Computed values

Within AFQMC on cohesion (against r²SCAN), Föppl-structure Li2O2 is found to have a correction by AFQMC to the cohesive energy of 0.01 eV per atom.
ZnNiDy4 (F-43m, cubic) was studied in r2SCAN, where its shear modulus equals 28 GPa and its Young's modulus equals 72 GPa.
Within r²SCAN+U, alpha-Mn2SiO4 is found to have a net magnetic moment of 0.00 μB/atom.
Within r²SCAN+U, FeMg3O4 (Pm-3m, cubic) is found to have a formation energy of -2.63 eV/atom.
Heusler AlNbCo2 (Fm-3m, cubic) was studied in r2SCAN, where its lead of parallel spins with both orders on one structure equals 127.2 meV per magnetic atom, its change of the lead of parallel spins for each 1% more volume equals -3.13 meV per magnetic atom, its size of the moments with parallel spins over that in the opposed order equals 0.92 and its excess volume of parallel spins over the opposed order equals -0.96 %.
Ag2B2Te3S (C2, monoclinic) was studied in HSE06, where its calculated band gap equals 1.61 eV.
BiAgCa (P6_3mc, hexagonal) was studied in HSE06, where its calculated least direct gap equals 0.17 eV.
Within r2SCAN, AlCoMn2 (F-43m, cubic) is found to have a shear modulus of 93 GPa and a Young's modulus of 216 GPa.